DFT results

Crystal; Case; Theory; Remark; Log10 of the zero-point-corrected reverse rate per second (at 125 °C); Log10 of the zero-point-corrected reverse rate per second (at 400 °C)
a Si dangling bond (backed by three O) near the interface of SiO2 on Si0.75Ge0.25(110) strained to Si; 4.3 Å into the amorphous SiO2 from interface 2, total charge 0, reaction: Si• + NH3 → Si-NH2 + H; LC-ωPBE + transition-state theory with a kT/h prefactor; "one path at one site in one model; the bonds that change differ from those named; an end point may not be fully relaxed; the products have a lower arrangement; not checked against measurements"; 6.0; 9.1
Si dangling-bond defect backed by Ge, O and Si, one each, near the interface of HfO2/SiO2 on Si0.75Ge0.25(001) strained to Si; 0.6 Å into the Si0.75Ge0.25 from interface 1, the upper (001) face of Si0.75Ge0.25 against SiO2, total charge 0, reaction: Si-H + H2O → Si-OH + H2; r2SCAN+rVV10 + transition-state theory with a kT/h prefactor; "one path at one site in one model; the products have a lower arrangement; not checked against measurements"; -7.5; 1.1